DFT (PBE) gives B substituting for C in C in Fd-3m (1 in 32) a unit cell dimension a of 3.582 Å, a doped-site bond distance d_avg, averaged over the 4 nearest neighbours of 1.595 Å and a ΔV/V (per-atom volumes) of 0.948 %.

DFT (PBE) predicts that CsTlSnF6 in P3m1 has a unit cell dimension a of 6.340 Å and a c-axis length of 5.595 Å.

PBE+D3(BJ) gives substitutional indium on the nickel site in NiBr2 in R-3m (14.3% In substitution) a unit cell dimension a of 3.689 Å, a c-axis length of 18.25 Å, a doped-site bond distance d_avg, averaged over the 6 nearest neighbours of 2.688 Å and a ΔV/V (per-atom volumes) of 3.399 %.

Measurements on TiFeO3 (R3c) find a = 5.124, c = 13.733 Å (LiNbO3-type, natural grains in shocked meteorite, electron diffraction). DFT (PBE) predicts that LiNbO3-type TiFeO3 has a unit cell dimension a of 5.115 Å and a c-axis length of 13.82 Å.

rev-vdW-DF2 predicts that substitutional indium on the lead site (next to 2 S and 4 Se) in ordered PbS0.5Se0.5 in P4mm (1-in-16 replacement) has a unit cell dimension a of 4.276 Å, a c-axis length of 6.079 Å, a doped-site bond distance d_avg, averaged over the 6 nearest neighbours of 2.973 Å and a ΔV/V (per-atom volumes) of -0.666 %.

DFT (PBEsol) gives substitutional boron on the carbon site (next to 2 Si and 2 Sn) in ordered Sn0.25Si0.75C in Amm2 (1-in-16 replacement) a unit cell dimension a of 3.179 Å, a b lattice parameter of 6.470 Å, a c-axis length of 9.151 Å, a doped-site bond distance d_avg, averaged over the 4 nearest neighbours of 2.014 Å and a ΔV/V (per-atom volumes) of 1.044 %.

DFT (PBEsol) gives VGaSb in P3112 a unit cell dimension a of 4.989 Å, a c-axis length of 6.941 Å, a D_calc of 8.070 g/cm3, an average distance from each atom to its closest neighbor of 2.715 Å and a minimum nearest-neighbour distance of 2.705 Å.

DFT (PBEsol) predicts that AuCuBi in P4/nmm has a unit cell dimension a of 4.212 Å, a c-axis length of 6.623 Å, a D_calc of 13.27 g/cm3, an average distance from each atom to its closest neighbor of 2.709 Å and a minimum nearest-neighbour distance of 2.677 Å.

DFT (r2SCAN) predicts that Cd6SnSb in P4/mmm (remark: doubtful) has a unit cell dimension a of 5.647 Å and a c-axis length of 6.120 Å.

DFT (r2SCAN) predicts that Pb3SSe2 in Immm has a unit cell dimension a of 4.318 Å, a b lattice parameter of 6.117 Å, a c-axis length of 12.96 Å, a D_calc of 7.873 g/cm3, an average distance from each atom to its closest neighbor of 3.029 Å and a minimum nearest-neighbour distance of 2.998 Å.

rev-vdW-DF2 gives GeBi2Se2Te2 in R3m a unit cell dimension a of 4.230 Å, a c-axis length of 40.48 Å, a D_calc of 7.177 g/cm3, an average distance from each atom to its closest neighbor of 2.948 Å and an average interlayer spacing of 13.49 Å.

DFT (PBEsol) gives ordered Si0.5Ge0.25Sn0.25 in R3m a unit cell dimension a of 4.064 Å and a c-axis length of 20.10 Å.

Experimentally, CdSe (F-43m) has a = 6.05 Å (sphalerite, 298 K) and a density of 5.67 g/cm³ (zincblende). DFT (r2SCAN) predicts that zinc-blende CdSe in F-43m has a unit cell dimension a of 6.134 Å, a D_calc of 5.509 g/cm3, an average distance from each atom to its closest neighbor of 2.656 Å and an average bond length from Se to its 4 closest atoms of 2.656 Å.

DFT (PBEsol) gives substitutional sodium on the hafnium site in HfZr2N3 in P-3m1 (25% Na substitution) a unit cell dimension a of 3.212 Å, a c-axis length of 7.855 Å, a doped-site bond distance d_avg, averaged over the 6 nearest neighbours of 2.333 Å and a ΔV/V (per-atom volumes) of 0.248 %.

rev-vdW-DF2 predicts that W2Mo2Se3Te5 in P3m1 has a unit cell dimension a of 3.444 Å and a c-axis length of 27.46 Å.

DFT (r2SCAN) predicts that substitutional hafnium on the lutetium site in RbLuO2 in R-3m (25% Hf substitution) has a unit cell dimension a of 3.375 Å, a c-axis length of 19.49 Å, a doped-site bond distance d_avg, averaged over the 6 nearest neighbours of 2.145 Å and a ΔV/V (per-atom volumes) of -2.041 %.